Relaxed structures from a DFT study of the aqueous cleavage of the Ge-Si bond of Ge(OH)3-SiH3 (a cluster model of SiGe) by acid hydrolysis with H3O⁺; 3 further explicit waters

They can include metastable forms and fragments. Learned potentials proposed many of the starting structures.

The reactants' complex (1 Ge, 15 H, 7 O and 1 Si atoms, charge +1, singlet), relaxed in B3LYP-D4 in a continuum of water:
24
pbc="F F F"
O -0.906 -0.257 1.52
Ge 0.607 0.687 1.247
O 1.669 -0.52 0.43
O 0.134 1.766 -0.12
Si 1.539 1.775 3.174
O 0.772 -2.539 -1.146
O -1.128 -1.293 -2.319
O -2.743 -0.816 -0.394
O -0.08 1.006 -2.714
H -0.885 -0.814 2.316
H 2.592 -0.234 0.337
H -0.367 2.551 0.155
H 2.864 2.302 2.778
H 1.651 0.754 4.239
H 0.608 2.861 3.552
H -0.005 1.352 -1.788
H 1.166 -1.833 -0.573
H 1.482 -2.819 -1.744
H -0.36 -1.832 -1.893
H -1.82 -1.14 -1.571
H -3.272 -1.582 -0.122
H -2.122 -0.638 0.357
H -0.657 1.63 -3.181
H -0.736 -0.365 -2.538

The products' complex (1 Ge, 15 H, 7 O and 1 Si atoms, charge +1, singlet), relaxed in B3LYP-D4 in a continuum of water:
24
pbc="F F F"
O -1.218 -1.263 -2.106
Ge 0.124 -1.385 -0.937
O -0.818 -1.407 0.588
O 1.134 -2.816 -1.167
Si 2.794 -0.119 2.229
O -1.946 0.964 0.741
O -3.138 0.607 -1.457
O 1.278 -0.06 -1.01
O 0.215 2.27 0.09
H -0.917 -1.263 -3.03
H -0.274 -1.646 1.358
H 0.615 -3.63 -1.27
H 3.438 -0.209 3.564
H 2.042 1.156 2.137
H 3.837 -0.166 1.177
H -1.556 0.038 0.84
H -2.492 0.905 -0.149
H -1.146 1.555 0.542
H -3.109 1.37 -2.056
H -2.499 -0.049 -1.828
H 0.914 0.787 -0.658
H 1.861 -1.26 2.062
H 0.096 3.039 -0.491
H 0.764 2.581 0.829

An intermediate (1 Ge, 15 H, 7 O and 1 Si atoms, charge +1, singlet), relaxed in B3LYP-D4 in a continuum of water:
24
pbc="F F F"
O 0.395 0.634 -0.768
Ge 0.67 0.462 0.94
O 1.993 -0.458 1.574
O 0.25 1.788 1.956
Si -1.938 -1.353 0.679
O 1.322 -1.353 -2.13
O 2.732 -2.462 -0.019
O -1.714 3.213 1.05
O -1.824 2.187 -1.466
H 0.772 -0.129 -1.339
H 2.279 -1.219 0.985
H -0.533 2.346 1.606
H -2.506 -2.119 1.805
H -2.761 -0.218 0.229
H -1.377 -2.174 -0.407
H -1.029 1.62 -1.358
H 1.885 -1.821 -1.469
H 1.924 -1.092 -2.844
H 3.695 -2.546 -0.116
H 2.429 -3.334 0.283
H -2.543 3.003 1.506
H -1.838 2.898 0.116
H -1.59 2.824 -2.159
H -0.695 -0.694 1.346
